DFT results

DFT-r2SCAN predicts that an O atom (bonded to 2 Ga and 1 Zn; 3.38 Å from the defect) at an O vacancy (charge +2; the missing O was bonded to 1 Ga and 2 Zn; nearest metals Zn at 2.5 Å, Zn at 2.5 Å, Ga at 2.8 Å, Ga at 3.1 Å and Ga at 3.4 Å) in amorphous GaZnO_x (Ga/Zn = 1/1) (remark: not checked against measurements; a learned potential made the glass; includes a lasting rearrangement of the glass; without the cell's charged background, about 0.2 eV higher per unit of positive charge; with the core hole its sign may differ) has an initial-state O 1s binding-energy shift (relative to its element's mean in the defect-free film) of 0.02 eV and an initial-state O 1s binding-energy shift (relative to the same atom without the defect) of -0.09 eV. DFT-r2SCAN predicts that an O atom (bonded to 3 Ga; 2.87 Å from the defect) at an O vacancy holding one H (charge -1; as H on metal; the missing O was bonded to 1 In and 2 Ga; nearest metals Ga at 1.8 Å, In at 2.1 Å, Ga at 2.1 Å, Ga at 3.4 Å and Ga at 3.6 Å) in amorphous In-Ga oxide (In:Ga = 1:5) (remark: not checked against measurements; a learned potential made the glass; metals trap two of the electrons, and in HSE06 such forms are almost never as stable as charge +1; without the cell's charged background, about 0.2 eV higher per unit of positive charge; with the core hole its sign may differ) has an initial-state O 1s binding-energy shift (relative to its element's mean in the defect-free film) of 0.35 eV and an initial-state O 1s binding-energy shift (relative to the same atom without the defect) of 0.07 eV. DFT-r2SCAN gives an O atom (bonded to 1 In, 2 Ga and 1 Zn; 2.39 Å from the defect) at an O vacancy holding two H (charge +2; as one H on metal and a hydroxyl; the missing O was bonded to 1 In, 1 Ga and 1 Zn; nearest metals Ga at 2.1 Å, Zn at 2.2 Å, In at 2.7 Å, Ga at 2.8 Å and Zn at 3.1 Å) in amorphous mixed oxide of indium, gallium and zinc in the atomic proportions 1:4:1 (remark: not checked against measurements; a learned potential made the glass; without the cell's charged background, about 0.2 eV higher per unit of positive charge; with the core hole its sign may differ) an initial-state O 1s binding-energy shift (relative to its element's mean in the defect-free film) of 0.35 eV and an initial-state O 1s binding-energy shift (relative to the same atom without the defect) of 0.39 eV. DFT-r2SCAN predicts that an O atom (of a hydroxyl; neighbours Ga at 1.93 Å (which has 5 O), Ga at 1.94 Å (4 O); H at 0.970 Å; 0.97 Å from the defect) at interstitial H (charge +1; as a hydroxyl; nearest metals Ga at 2.5 Å, Ga at 2.5 Å, Zn at 2.9 Å, In at 3.0 Å and In at 3.9 Å) in amorphous In-Ga-Zn oxide (In:Ga:Zn = 1:2:1) (remark: not checked against measurements; a learned potential made the glass; without the cell's charged background, about 0.2 eV higher per unit of positive charge; with the core hole its sign may differ) has an initial-state O 1s binding-energy shift (relative to its element's mean in the defect-free film) of 1.26 eV and an initial-state O 1s binding-energy shift (relative to the same atom without the defect) of 1.16 eV.